Relaxed structures from a DFT study of these cases:
- rutile TiO2 with 1 Zn for Ti and 2 F for O in 16 formula units; lowest arrangement found, stress-free
- anatase TiO2 with 1 Zn for Ti and 2 F for O in 16 formula units; lowest arrangement found, stress-free
- α-PbO2-type TiO2 with 1 Zn for Ti and 2 F for O in 16 formula units; lowest arrangement found, stress-free

They can include metastable forms, forms that only their symmetry keeps from distorting, and reference structures, such as a clean host or a free molecule. Many lattices were held, and may come from another functional. Learned potentials proposed many of the starting structures, and made any amorphous part.

A crystal, started in the rutile structure (2 F, 30 O, 15 Ti and 1 Zn atoms), loosely relaxed in PBEsol with the lattice free:
48
Lattice="4.598 4.6056 5.9175 4.5902 4.5961 -5.9042 -4.6129 4.611 -5.9102" pbc="T T T"
O 0.91 8.295 -10.34
Ti 2.253 7.1 -7.364
O 0.877 8.332 -7.396
Ti 0.056 4.727 -5.926
O 1.404 6.013 -5.949
O 3.195 7.8 -5.926
O 1.383 10.615 -5.926
O 0.88 3.682 -4.472
O -0.937 5.494 -4.472
O 3.718 5.478 -4.461
O 0.897 8.311 -4.463
Ti 2.368 6.859 -4.42
O 5.491 8.302 -4.436
O 3.674 10.114 -4.433
O 1.336 5.953 -3.126
O -1.415 3.182 -2.961
O 3.193 3.203 -2.971
Ti -0.015 4.677 -2.986
O 5.988 6.005 -2.961
O 3.2 7.815 -3.042
Ti 0.107 9.102 -3.041
Ti 4.541 4.667 -2.937
Ti 4.465 9.158 -2.94
O 5.993 10.597 -2.916
Ti 2.238 2.358 -1.478
O 0.903 3.732 -1.494
O -0.897 5.525 -1.495
O 3.711 5.487 -1.489
Zn 2.191 6.847 -1.523
Ti 6.868 6.953 -1.468
O 5.463 8.294 -1.476
O 0.847 8.363 -1.488
O 3.666 10.091 -1.474
O 1.38 1.411 -0.024
O 3.195 3.206 -0.017
Ti 0.032 4.718 0
Ti 4.532 4.676 -0.026
O 7.795 7.815 -0.013
O 1.381 6.003 0.089
F 3.233 7.839 0.087
Ti 0.118 9.101 0.065
Ti 2.247 2.353 1.475
O 3.712 5.493 1.481
Ti 6.85 6.943 1.486
Ti 2.25 6.766 1.599
O 3.201 3.216 2.943
O 5.98 6.011 2.954
F 3.677 5.529 4.427

A crystal, started in the rutile structure (2 F, 30 O, 15 Ti and 1 Zn atoms), loosely relaxed in PBEsol with the lattice free:
48
Lattice="4.6204 4.6075 5.9151 4.6046 4.6125 -5.9067 -4.6079 4.5999 -5.919" pbc="T T T"
O 0.883 8.291 -10.34
F -1.405 7.801 -8.885
O 1.43 10.627 -8.872
Ti 0.128 9.317 -8.838
O 0.891 8.275 -7.481
Ti 2.233 7.013 -7.367
Ti 2.334 11.531 -7.389
Ti -2.398 6.802 -7.279
Ti 0.027 4.62 -5.896
O -3.22 5.975 -5.894
O 1.383 6.016 -5.909
O -1.455 7.745 -5.944
O 3.177 7.821 -5.906
O 1.425 10.619 -5.94
O 3.196 12.396 -5.905
Ti 4.644 13.668 -5.865
Ti 2.203 11.392 -4.519
O 0.905 3.692 -4.441
O -0.905 5.492 -4.447
O 3.709 5.485 -4.443
Ti 2.421 6.834 -4.432
Ti -2.213 6.979 -4.443
F 0.935 8.262 -4.358
O 5.51 8.312 -4.437
O 3.713 10.125 -4.441
O -1.406 3.202 -2.962
O 1.374 6.016 -2.987
O -1.38 7.807 -2.962
O 3.188 7.826 -2.987
O 1.418 10.604 -2.968
O 6.011 10.603 -2.955
Ti 0.031 4.628 -2.942
Ti 4.643 9.262 -2.94
O 3.636 5.545 -1.643
O 0.899 3.685 -1.494
O -0.892 5.506 -1.484
Ti 2.358 6.9 -1.497
O 0.886 8.315 -1.477
O 5.518 8.312 -1.484
O 3.698 10.104 -1.485
Zn 4.497 4.648 -0.053
Ti 0.058 4.636 0.016
O 1.419 5.989 -0.01
O 3.22 7.786 -0.009
Ti 2.415 6.858 1.493
O 3.702 5.509 1.56
Ti 4.538 4.723 3.073
O 3.711 5.508 4.459

A crystal, started in the rutile structure (2 F, 30 O, 15 Ti and 1 Zn atoms), loosely relaxed in PBEsol with the lattice free:
48
Lattice="4.5936 4.5968 5.8961 4.6034 4.6086 -5.9129 -4.6052 4.6203 -5.9052" pbc="T T T"
O 0.894 8.341 -10.361
O -1.384 7.819 -8.854
O 1.417 10.631 -8.867
Ti 0 9.216 -8.812
Ti -2.258 6.861 -7.364
O 0.923 8.312 -7.381
Ti 2.339 11.494 -7.372
Ti 2.245 6.819 -7.344
Ti -0.005 9.212 -5.959
O -3.202 6.021 -5.91
O 1.409 6.024 -5.9
O -1.383 7.812 -5.911
O 3.201 7.812 -5.916
Ti 4.538 9.097 -5.907
O 1.413 10.627 -5.912
Ti 4.523 4.693 -5.808
O 5.536 8.337 -4.459
O 3.721 10.152 -4.46
O 0.922 3.718 -4.421
O -0.892 5.533 -4.425
O 3.705 5.517 -4.416
Ti -2.247 6.879 -4.41
Ti 2.221 6.991 -4.361
O 0.879 8.348 -4.409
Ti 2.342 11.49 -4.424
O 3.26 7.888 -3.096
O 1.389 6.019 -3.003
Ti 4.626 9.173 -2.971
O 1.393 10.622 -2.958
O 6.024 10.641 -2.965
O -1.393 3.232 -2.935
Ti 0.119 4.666 -2.924
O 0.923 3.731 -1.465
O -0.878 5.528 -1.467
O 3.763 5.451 -1.479
Zn 2.457 6.937 -1.513
F 0.875 8.346 -1.479
O 5.498 8.31 -1.486
O 3.703 10.111 -1.487
O 7.807 7.827 -0.019
Ti 4.575 9.124 0.009
F 1.36 5.995 0.072
O 3.212 7.836 0.073
O 3.684 5.519 1.456
Ti 2.338 7.08 1.568
Ti 4.5 4.7 2.861
O 3.213 3.219 2.961
O 3.71 5.502 4.429

A crystal, started in the rutile structure (2 F, 30 O, 15 Ti and 1 Zn atoms), loosely relaxed in PBEsol with the lattice free:
48
Lattice="4.5943 4.5946 5.9043 4.6018 4.6037 -5.9171 -4.6073 4.6166 -5.9114" pbc="T T T"
O 0.89 8.339 -10.362
O -1.388 7.819 -8.88
O 1.406 10.603 -8.879
Ti 0.1 9.128 -8.759
Ti 2.451 6.934 -7.411
O 0.92 8.305 -7.374
O 1.399 6.012 -5.941
O 3.199 7.78 -5.912
Ti 4.597 9.277 -5.906
Ti 2.099 6.926 -4.546
O 0.905 3.699 -4.446
O -0.905 5.514 -4.446
F 3.696 5.531 -4.445
O 0.883 8.328 -4.445
O 5.495 8.289 -4.424
O 3.674 10.093 -4.425
O 1.408 5.978 -3.071
F 3.253 7.82 -3.079
O -1.395 3.21 -2.953
Ti 0.035 4.704 -2.981
Ti 4.676 9.337 -2.97
O 6.004 10.624 -2.951
Ti 2.265 2.371 -1.491
O 0.912 3.72 -1.484
O -0.884 5.521 -1.483
O 3.758 5.454 -1.512
Zn 2.253 6.796 -1.469
Ti 6.882 6.944 -1.513
O 0.885 8.329 -1.513
O 5.484 8.292 -1.501
O 3.679 10.085 -1.504
Ti 0.102 9.12 -0.107
O 1.392 1.4 -0.009
O 3.197 3.202 -0.005
Ti 4.536 4.7 -0.016
O 6.003 6.005 -0.014
O 7.807 7.811 -0.01
Ti 4.489 9.161 -0.038
O 1.346 5.953 0.136
O 3.214 7.816 0.053
Ti 2.286 6.956 1.424
Ti 6.863 6.956 1.448
Ti 2.258 2.334 1.459
O 3.698 5.508 1.478
Ti 4.611 4.63 2.931
O 5.988 6.01 2.947
O 3.197 3.202 2.95
O 3.713 5.485 4.428

A crystal, started in the rutile structure (2 F, 30 O, 15 Ti and 1 Zn atoms), loosely relaxed in PBEsol with the lattice free:
48
Lattice="4.6122 4.613 5.9041 4.6119 4.6125 -5.9034 -4.6089 4.6092 -5.9037" pbc="T T T"
F 0.912 8.31 -10.338
O -1.385 7.828 -8.847
O 0.923 8.315 -7.483
Ti 2.405 11.607 -7.481
Ti 2.176 6.991 -7.412
Ti -2.296 6.887 -7.331
Ti 4.483 4.706 -6.014
O -3.225 5.978 -5.903
O 1.395 6.018 -5.908
O -1.467 7.744 -5.91
O 3.199 7.813 -5.907
Zn -0.044 9.126 -5.905
Ti 4.558 9.163 -5.897
F 1.443 10.654 -5.906
O 3.217 12.425 -5.907
Ti -2.304 6.883 -4.474
O 0.917 3.699 -4.44
O -0.903 5.496 -4.433
O 3.729 5.487 -4.43
Ti 2.256 6.893 -4.427
O 5.504 8.31 -4.436
O 3.707 10.13 -4.439
O 0.962 8.27 -4.346
Ti 2.424 11.617 -4.347
O -1.403 3.208 -2.966
O -1.391 7.811 -2.974
O 3.221 7.821 -2.955
Ti 0.145 9.238 -3.016
Ti 4.562 9.151 -2.951
O 1.434 10.64 -2.986
O 6.012 10.625 -2.963
Ti -0.006 4.584 -2.941
O 1.396 5.998 -2.947
O 6.027 6.032 -2.937
Ti 4.566 4.779 -2.841
O 0.889 3.693 -1.479
O -0.907 5.515 -1.475
O 3.666 5.582 -1.539
O 0.887 8.339 -1.471
O 5.528 8.312 -1.469
O 3.705 10.11 -1.479
Ti 2.24 6.92 -1.42
O 1.407 6.015 0.003
O 3.2 7.815 0.003
Ti 4.604 9.181 0.007
O 3.711 5.518 1.544
Ti 2.417 6.766 1.502
O 3.707 5.515 4.408

A crystal, started in the rutile structure (Ti15ZnO30F2), relaxed in PBEsol with the lattice free:
{"group": "Cm", "cell": {"a": 11.789, "b": 12.946, "c": 8.805, "beta": 131.85}, "sites": [["F", "2a", 0.1106, 0.5, 0.2068], ["F", "2a", 0.1311, 0, 0.7898], ["O", "2a", 0.093, 0, 0.1955], ["O", "2a", 0.1488, 0.5, 0.8014], ["O", "2a", 0.3399, 0, 0.1958], ["O", "2a", 0.3413, 0.5, 0.1896], ["O", "2a", 0.4007, 0.5, 0.8071], ["O", "2a", 0.402, 0, 0.8009], ["O", "4b", 0.0934, 0.251, 0.6932], ["O", "4b", 0.1204, 0.3489, 0.9992], ["O", "4b", 0.1207, 0.0969, 0.5012], ["O", "4b", 0.1209, 0.4031, 0.4955], ["O", "4b", 0.1217, 0.151, 0.9975], ["O", "4b", 0.1483, 0.2489, 0.3036], ["O", "4b", 0.3436, 0.2502, 0.6937], ["O", "4b", 0.3706, 0.4026, 0.4981], ["O", "4b", 0.3707, 0.1553, 0.9981], ["O", "4b", 0.3707, 0.0975, 0.4982], ["O", "4b", 0.371, 0.3493, 0.9981], ["O", "4b", 0.3984, 0.2503, 0.3032], ["Ti", "2a", 0.1138, 0.5, 0.9743], ["Ti", "2a", 0.1278, 0, 0.0224], ["Ti", "2a", 0.2534, 0, 0.518], ["Ti", "2a", 0.2598, 0.5, 0.5239], ["Ti", "2a", 0.3708, 0.5, 0.9985], ["Ti", "2a", 0.4808, 0.5, 0.473], ["Ti", "2a", 0.4869, 0, 0.4784], ["Ti", "4b", 0.1135, 0.25, 0.4946], ["Ti", "4b", 0.244, 0.2471, 0.994], ["Ti", "4b", 0.3644, 0.2479, 0.4963], ["Ti", "4b", 0.4918, 0.247, 0.9944], ["Zn", "2a", 0.3709, 0, 0.9985]]}

A crystal, started in the rutile structure (Ti15ZnO30F2), relaxed in r2SCAN+rVV10 with the lattice free:
{"group": "C2/m", "cell": {"a": 11.83, "b": 12.928, "c": 8.809, "beta": 132.06}, "sites": [["F", "4i", 0.239, 0.5, 0.7078], ["O", "4g", 0, 0.0974, 0], ["O", "4g", 0, 0.4024, 0], ["O", "4h", 0, 0.1505, 0.5], ["O", "4h", 0, 0.3447, 0.5], ["O", "4i", 0.0295, 0, 0.3084], ["O", "4i", 0.031, 0.5, 0.3022], ["O", "4i", 0.2225, 0, 0.6976], ["O", "8j", 0.0277, 0.2497, 0.8051], ["O", "8j", 0.2224, 0.2512, 0.1948], ["O", "8j", 0.2494, 0.349, 0.5013], ["O", "8j", 0.2499, 0.4031, 0.9966], ["Ti", "2c", 0, 0, 0.5], ["Ti", "4e", 0.25, 0.25, 0], ["Ti", "4g", 0, 0.2521, 0], ["Ti", "4i", 0.1107, 0, 0.9749], ["Ti", "4i", 0.1173, 0.5, 0.9813], ["Ti", "4i", 0.2425, 0.5, 0.4756], ["Ti", "8j", 0.1238, 0.253, 0.5002], ["Zn", "2d", 0, 0.5, 0.5]]}

A crystal, started in the rutile structure (Ti15ZnO30F2), relaxed in LDA with the lattice free:
{"group": "C2/m", "cell": {"a": 11.704, "b": 12.832, "c": 8.727, "beta": 131.96}, "sites": [["F", "4i", 0.2399, 0.5, 0.7087], ["O", "4g", 0, 0.0977, 0], ["O", "4g", 0, 0.4024, 0], ["O", "4h", 0, 0.1507, 0.5], ["O", "4h", 0, 0.3456, 0.5], ["O", "4i", 0.0298, 0, 0.3086], ["O", "4i", 0.0305, 0.5, 0.3027], ["O", "4i", 0.2226, 0, 0.6985], ["O", "8j", 0.0275, 0.2497, 0.8046], ["O", "8j", 0.2226, 0.2512, 0.1952], ["O", "8j", 0.2498, 0.3491, 0.5013], ["O", "8j", 0.2499, 0.0971, 0.0033], ["Ti", "2c", 0, 0, 0.5], ["Ti", "4e", 0.25, 0.25, 0], ["Ti", "4g", 0, 0.2519, 0], ["Ti", "4i", 0.1114, 0, 0.976], ["Ti", "4i", 0.1174, 0.5, 0.9816], ["Ti", "4i", 0.2429, 0.5, 0.4763], ["Ti", "8j", 0.1237, 0.2531, 0.4999], ["Zn", "2d", 0, 0.5, 0.5]]}

A crystal, started in the columbite structure (2 F, 30 O, 15 Ti and 1 Zn atoms), loosely relaxed in PBEsol with the lattice free:
48
Lattice="4.551 5.5262 0.0019 4.5341 -5.5122 0.0132 -0.0163 0.0101 -9.8014" pbc="T T T"
O 3.29 -3.424 -9.377
O 3.486 -0.634 -9.4
O 8.022 -0.636 -9.391
O 3.28 2.125 -9.401
Ti 6.732 -1.768 -8.673
Ti 4.618 -4.554 -8.649
Ti 2.228 -1.761 -8.554
Ti 4.487 0.985 -8.568
O 1.019 -0.615 -7.823
O 5.753 -3.401 -7.741
O 5.573 -0.651 -7.749
O 5.738 2.133 -7.72
F 7.981 0.734 -6.973
F 3.28 3.402 -7.016
O 3.279 -2.08 -6.937
O 3.496 0.671 -6.944
Ti 4.523 -0.949 -6.128
Ti 2.209 1.771 -6.078
Zn 4.639 4.633 -6.065
Ti 6.666 1.975 -6.044
O 5.789 -2.087 -5.328
O 5.569 0.647 -5.296
O 1.069 0.701 -5.241
O 5.81 3.342 -5.195
O 3.317 -3.415 -4.483
O 3.498 -0.655 -4.497
O 3.319 2.129 -4.517
O 8.005 -0.602 -4.421
Ti 6.833 -1.755 -3.717
Ti 4.576 0.991 -3.683
Ti 4.481 -4.563 -3.632
Ti 2.296 -1.792 -3.632
O 5.76 -3.424 -2.825
O 1.036 -0.672 -2.824
O 5.564 -0.648 -2.844
O 5.783 2.088 -2.808
O 3.506 0.65 -2.06
O 3.308 3.403 -2.054
O 3.316 -2.114 -2.02
O 8.05 0.656 -2.003
Ti 2.282 1.826 -1.303
Ti 4.508 -0.916 -1.248
Ti 6.817 1.798 -1.157
Ti 4.542 4.53 -1.237
O 5.759 -2.091 -0.407
O 1.051 0.668 -0.42
O 5.574 0.659 -0.375
O 5.78 3.418 -0.391

A crystal, started in the columbite structure (Ti15ZnO30F2), loosely relaxed in PBEsol with the lattice free:
{"group": "C2", "cell": {"a": 9.079, "b": 11.036, "c": 9.802, "beta": 90.24}, "sites": [["F", "4c", 0.1367, 0.8042, 0.4086], ["O", "4c", 0.1133, 0.5581, 0.9143], ["O", "4c", 0.1136, 0.4381, 0.6663], ["O", "4c", 0.1138, 0.4404, 0.1656], ["O", "4c", 0.1142, 0.0586, 0.9185], ["O", "4c", 0.1142, 0.5586, 0.4169], ["O", "4c", 0.1156, 0.938, 0.1646], ["O", "4c", 0.1169, 0.9428, 0.6746], ["O", "4c", 0.1201, 0.0612, 0.4083], ["O", "4c", 0.1325, 0.6918, 0.664], ["O", "4c", 0.1339, 0.3088, 0.9174], ["O", "4c", 0.1348, 0.1883, 0.1646], ["O", "4c", 0.1357, 0.1902, 0.6649], ["O", "4c", 0.1359, 0.8074, 0.9163], ["O", "4c", 0.138, 0.6897, 0.1658], ["O", "4c", 0.1391, 0.309, 0.419], ["Ti", "2a", 0, 0.4194, 0], ["Ti", "2a", 0, 0.9101, 0], ["Ti", "2b", 0, 0.4114, 0.5], ["Ti", "4c", 0.0058, 0.0861, 0.7526], ["Ti", "4c", 0.0061, 0.5876, 0.2526], ["Ti", "4c", 0.2422, 0.3365, 0.7607], ["Ti", "4c", 0.2449, 0.1592, 0.4939], ["Ti", "4c", 0.2455, 0.838, 0.7476], ["Ti", "4c", 0.2491, 0.1612, 0.0062], ["Zn", "2b", 0, 0.9272, 0.5]]}

A crystal, started in the columbite structure (2 F, 30 O, 15 Ti and 1 Zn atoms), loosely relaxed in PBEsol with the lattice free:
48
Lattice="4.5513 5.5127 -0.0027 4.5472 -5.5093 0.0018 0.0011 0.004 -9.807" pbc="T T T"
O 3.31 -3.39 -9.4
O 8.037 -0.656 -9.425
O 3.498 -0.632 -9.437
O 3.293 2.12 -9.429
Ti 2.292 -1.769 -8.594
Ti 4.518 0.988 -8.614
Ti 4.554 -4.524 -8.529
Ti 6.905 -1.82 -8.543
O 5.777 -3.394 -7.764
O 5.581 -0.667 -7.818
O 1.025 -0.64 -7.755
O 5.767 2.103 -7.79
O 3.302 -2.076 -6.984
O 3.507 0.654 -6.975
O 8.057 0.661 -6.971
O 3.321 3.419 -6.961
Ti 4.619 -0.949 -6.259
Ti 6.785 1.796 -6.154
Ti 2.309 1.793 -6.073
Ti 4.59 4.579 -6.121
O 5.617 0.608 -5.452
O 5.748 -2.091 -5.327
O 1.02 0.636 -5.298
O 5.764 3.397 -5.3
F 3.441 -0.722 -4.564
O 3.286 -3.424 -4.506
O 8.046 -0.644 -4.509
O 3.217 2.131 -4.524
Zn 4.648 0.986 -3.773
Ti 4.492 -4.566 -3.696
Ti 6.814 -1.809 -3.716
Ti 2.139 -1.944 -3.569
O 5.746 -3.422 -2.837
O 5.557 -0.683 -2.844
O 1.016 -0.644 -2.847
O 5.812 2.18 -2.773
O 8.037 0.657 -2.053
O 3.295 3.402 -2.069
O 3.317 -2.072 -2.048
F 3.415 0.646 -2.005
Ti 4.6 -0.974 -1.247
Ti 6.832 1.793 -1.189
Ti 2.112 1.882 -1.208
Ti 4.522 4.524 -1.237
O 5.766 -2.119 -0.398
O 1.012 0.666 -0.403
O 5.552 0.653 -0.431
O 5.774 3.427 -0.389

A crystal, started in the columbite structure (2 F, 30 O, 15 Ti and 1 Zn atoms), loosely relaxed in PBEsol with the lattice free:
48
Lattice="4.5225 5.4945 0.0042 4.5679 -5.5321 0.0051 -0.0101 0.0008 -9.8033" pbc="T T T"
O 3.308 -3.441 -9.418
O 3.527 -0.671 -9.39
O 8.043 -0.695 -9.399
O 3.287 2.116 -9.444
Ti 6.908 -1.92 -8.652
Ti 4.507 0.973 -8.664
Ti 4.532 -4.549 -8.551
Ti 2.318 -1.831 -8.533
O 1.019 -0.662 -7.756
F 5.639 -0.666 -7.828
O 5.727 2.036 -7.768
O 5.768 -3.414 -7.741
O 3.246 -2.188 -7.002
O 8.027 0.599 -6.957
O 3.458 0.671 -7.037
O 3.253 3.408 -6.962
Ti 2.316 1.756 -6.172
Ti 6.801 1.773 -6.151
Zn 4.372 -0.891 -6.077
Ti 4.552 4.54 -6.148
F 5.798 -2.149 -5.264
O 1.018 0.664 -5.321
O 5.582 0.663 -5.279
O 5.746 3.402 -5.305
O 3.324 -3.407 -4.511
O 8.047 -0.678 -4.497
O 3.287 2.111 -4.525
O 3.432 -0.62 -4.358
Ti 4.525 -4.575 -3.715
Ti 2.274 -1.806 -3.686
Ti 4.541 0.946 -3.723
Ti 6.889 -1.805 -3.582
O 5.793 -3.429 -2.876
O 1.023 -0.655 -2.839
O 5.592 -0.686 -2.847
O 5.751 2.058 -2.83
O 8.046 0.631 -2.063
O 3.291 3.399 -2.05
O 3.31 -2.122 -2.037
O 3.502 0.645 -2.021
Ti 2.234 1.75 -1.311
Ti 6.825 1.767 -1.259
Ti 4.555 -0.991 -1.233
Ti 4.617 4.549 -1.208
O 5.781 -2.132 -0.401
O 1.034 0.644 -0.394
O 5.581 0.623 -0.4
O 5.754 3.38 -0.404

A crystal, started in the columbite structure (2 F, 30 O, 15 Ti and 1 Zn atoms), loosely relaxed in PBEsol with the lattice free:
48
Lattice="4.5737 5.5329 0.0021 4.5245 -5.4922 0.0085 -0.0115 0.0058 -9.8153" pbc="T T T"
O 3.485 -0.617 -9.403
O 8.052 -0.595 -9.409
O 3.312 2.137 -9.407
O 3.372 -3.337 -9.265
Ti 4.549 -4.516 -8.602
Ti 2.255 -1.792 -8.631
Ti 6.86 -1.766 -8.599
Ti 4.512 1.016 -8.536
O 5.588 -0.636 -7.752
O 5.78 -3.381 -7.731
O 1.039 -0.665 -7.739
O 5.783 2.127 -7.731
O 3.33 3.436 -6.969
O 3.292 -2.085 -6.918
O 3.513 0.661 -6.934
O 8.065 0.687 -6.93
Ti 4.559 -0.972 -6.216
Ti 4.524 4.614 -6.182
Ti 2.216 1.797 -6.124
Ti 6.813 1.815 -6.137
O 5.774 -2.07 -5.286
O 1.047 0.659 -5.304
O 5.597 0.686 -5.292
O 5.789 3.449 -5.303
O 3.255 -3.38 -4.461
O 3.496 -0.614 -4.52
O 8.057 -0.622 -4.504
O 3.317 2.112 -4.498
Ti 2.237 -1.767 -3.813
Ti 6.822 -1.75 -3.669
Ti 4.443 0.874 -3.744
Ti 4.478 -4.546 -3.622
O 1.074 -0.694 -2.866
F 5.742 2.148 -2.913
O 5.769 -3.381 -2.839
O 5.591 -0.614 -2.838
F 3.343 -2.025 -2.105
O 8.137 0.647 -2.079
O 3.528 0.691 -2.067
O 3.339 3.421 -2.062
Ti 2.245 1.833 -1.249
Ti 4.571 4.57 -1.25
Ti 4.675 -0.747 -1.113
Zn 6.913 1.795 -1.09
O 5.799 -2.073 -0.397
O 1.066 0.673 -0.404
O 5.809 3.475 -0.382
O 5.546 0.632 -0.32

A crystal, started in the columbite structure (Ti15ZnO30F2), relaxed in PBEsol with the lattice free:
{"group": "C2", "cell": {"a": 9.095, "b": 11.031, "c": 9.802, "beta": 90.05}, "sites": [["F", "4c", 0.1187, 0.9367, 0.4135], ["O", "4c", 0.1134, 0.4443, 0.4154], ["O", "4c", 0.1136, 0.5622, 0.1657], ["O", "4c", 0.114, 0.0625, 0.1644], ["O", "4c", 0.1141, 0.4443, 0.9143], ["O", "4c", 0.1149, 0.9435, 0.9187], ["O", "4c", 0.1149, 0.5621, 0.6658], ["O", "4c", 0.1151, 0.0587, 0.6715], ["O", "4c", 0.1329, 0.8133, 0.6672], ["O", "4c", 0.1343, 0.3111, 0.6634], ["O", "4c", 0.1347, 0.6947, 0.9183], ["O", "4c", 0.1357, 0.8144, 0.167], ["O", "4c", 0.1359, 0.1944, 0.9149], ["O", "4c", 0.1363, 0.3136, 0.1623], ["O", "4c", 0.1364, 0.6922, 0.4169], ["O", "4c", 0.1418, 0.1989, 0.4069], ["Ti", "2a", 0, 0.094, 0], ["Ti", "2a", 0, 0.5897, 0], ["Ti", "2b", 0, 0.5892, 0.5], ["Ti", "4c", 0.0024, 0.4147, 0.2488], ["Ti", "4c", 0.0099, 0.9179, 0.7593], ["Ti", "4c", 0.2353, 0.3255, 0.491], ["Ti", "4c", 0.247, 0.6646, 0.7542], ["Ti", "4c", 0.2483, 0.1623, 0.7453], ["Ti", "4c", 0.2486, 0.3377, 0.9926], ["Zn", "2b", 0, 0.0944, 0.5]]}

A crystal, started in the columbite structure (Ti15ZnO30F2), loosely relaxed in r2SCAN+rVV10 with the lattice free:
{"group": "C2", "cell": {"a": 9.086, "b": 11.03, "c": 9.814, "beta": 90.02}, "sites": [["F", "4c", 0.1185, 0.9376, 0.4139], ["O", "4c", 0.1138, 0.5618, 0.1655], ["O", "4c", 0.1139, 0.4445, 0.415], ["O", "4c", 0.1143, 0.0621, 0.1644], ["O", "4c", 0.1145, 0.4446, 0.9141], ["O", "4c", 0.1152, 0.9439, 0.9184], ["O", "4c", 0.1156, 0.5615, 0.6654], ["O", "4c", 0.1159, 0.0582, 0.6714], ["O", "4c", 0.1321, 0.8128, 0.6667], ["O", "4c", 0.134, 0.3107, 0.6633], ["O", "4c", 0.1343, 0.6951, 0.9179], ["O", "4c", 0.1353, 0.8141, 0.1668], ["O", "4c", 0.1356, 0.1948, 0.9147], ["O", "4c", 0.1359, 0.6927, 0.4167], ["O", "4c", 0.136, 0.3131, 0.1623], ["O", "4c", 0.1415, 0.1993, 0.4069], ["Ti", "2a", 0, 0.0941, 0], ["Ti", "2a", 0, 0.5901, 0], ["Ti", "2b", 0, 0.5893, 0.5], ["Ti", "4c", 0.0022, 0.4147, 0.2486], ["Ti", "4c", 0.01, 0.9178, 0.7589], ["Ti", "4c", 0.2353, 0.3257, 0.4911], ["Ti", "4c", 0.2473, 0.6644, 0.7539], ["Ti", "4c", 0.2483, 0.1622, 0.7454], ["Ti", "4c", 0.2488, 0.338, 0.9929], ["Zn", "2b", 0, 0.0939, 0.5]]}

A crystal, started in the columbite structure (Ti15ZnO30F2), loosely relaxed in LDA with the lattice free:
{"group": "C2", "cell": {"a": 9.017, "b": 10.92, "c": 9.729, "beta": 90.09}, "sites": [["F", "4c", 0.1186, 0.937, 0.4138], ["O", "4c", 0.1137, 0.562, 0.1659], ["O", "4c", 0.1138, 0.4449, 0.4157], ["O", "4c", 0.114, 0.4446, 0.9144], ["O", "4c", 0.114, 0.0619, 0.1647], ["O", "4c", 0.1145, 0.0586, 0.6707], ["O", "4c", 0.1148, 0.9438, 0.9188], ["O", "4c", 0.1148, 0.5617, 0.6659], ["O", "4c", 0.133, 0.8128, 0.667], ["O", "4c", 0.1343, 0.3111, 0.6637], ["O", "4c", 0.1348, 0.6951, 0.9185], ["O", "4c", 0.1359, 0.1944, 0.9146], ["O", "4c", 0.1359, 0.8139, 0.1677], ["O", "4c", 0.1364, 0.6929, 0.417], ["O", "4c", 0.1365, 0.3132, 0.1623], ["O", "4c", 0.141, 0.1985, 0.4071], ["Ti", "2a", 0, 0.0931, 0], ["Ti", "2a", 0, 0.589, 0], ["Ti", "2b", 0, 0.5888, 0.5], ["Ti", "4c", 0.0021, 0.4156, 0.2491], ["Ti", "4c", 0.0092, 0.9184, 0.7588], ["Ti", "4c", 0.2362, 0.3254, 0.4912], ["Ti", "4c", 0.2474, 0.6655, 0.7539], ["Ti", "4c", 0.248, 0.163, 0.7453], ["Ti", "4c", 0.2487, 0.3371, 0.9932], ["Zn", "2b", 0, 0.094, 0.5]]}
